Computed values

## TbCd3 (space group Cmcm)
DFT-r2SCAN results
Tb 5d partial density of states at the Fermi level per eV per Tb atom: 1.08
Cd 4d partial density of states at the Fermi level per eV per Cd atom: 0.010